First-principles data

| Formula | Case | Method | Remark | 2D stress along the M–O chain axis (+ = tension) [N/m] | 2D stress along the halogen-bridged axis, positive if tensile [N/m] |
|---|---|---|---|---|---|
| ML NbOI2 (NbOI2 structure) | +2% along the halogen-bridged axis, metal-oxygen chain axis held at its value, relaxed from the polar configuration | PBEsol | not checked against measurements | 0.12 | 1.26 |